reaction Ti(N(CH3)2)2Cl2* + H* → Ti(N(CH3)2)2Cl* + HCl* on Al-terminated γ-TiAl(110) precovered with 6.6 H per nm², surface cell area 1.37 nm² by optB88-vdW//rev-vdW-DF2 (remark: the same calculation in rev-vdW-DF2 missed its lab check on clean surfaces' barriers; the layer rearranges into a lower form than its reference; the layer has a lower arrangement that the search missed; only an estimate, as no saddle converged) -> activation barrier from the separately adsorbed reactants 2.05 eV